PBE gives Ti2CoP2 (P63/mmc) a magnetic moment per atom of 0.08 Bohr magnetons per atom.
r²SCAN predicts that monoclinic TiNb2N3 (No. 12) has a calculated band gap of 0.00 eV.
PBE gives a two-dimensional crystal of Sb2S3 (uniaxial ε = -1.6% along the shortest lattice translation) an elastic strain energy of 1.787 meV atom⁻¹ and a uniaxial stress (tension positive) of -1.183 N/m.
GW (G0W0 from LDA) predicts that cubic LiCdF3 (No. 221) has a calculated direct band gap of 4.280 eV.